Simulation summary

an independent-particle absorption spectrum (r2SCAN, shifted to HSE06's gap) run on CuPt-ordered GaAlAs2 finished: maximum theoretical power conversion efficiency (PCE) of a solar absorber layer 50 nm thick = 9.0 %, calculated energy of the absorption threshold above the fundamental gap = 0.06 eV
an independent-particle absorption spectrum (r2SCAN, shifted to HSE06's gap) run on half-Heusler NbRuSb finished: maximum theoretical power conversion efficiency (PCE) of a solar absorber layer 50 nm thick = 4.5 %, calculated energy of the absorption threshold above the fundamental gap = 1.32 eV